DFT results

| Formula | System | Functional | Remark | Forward barrier from the adsorbed state [eV] | Transition-state energy relative to the separated reactants [eV] | Reverse barrier height measured from the adsorbed product state [eV] | Overall reaction barrier, taken as the greatest climb from any state to a later one on the energy profile including desorption [eV] |
|---|---|---|---|---|---|---|---|
| (101)-oriented α-cristobalite SiO2 with 4.9 single surface silanol groups per square nanometer | etch step (*CH2)SiF(CH3)2 + HF(g) + NH3(g) → *CH3 + NH3(g) + SiF2(CH3)2(g) (HF breaking the last Si-C back bond, with NH3 as the proton's relay), 1.63 nm² cell | RPBE//r2SCAN+rVV10 | r2SCAN+rVV10 missed its lab check on barriers; a higher saddle may lie on the way | 1.87 | 0.92 | 2.71 | 1.87 |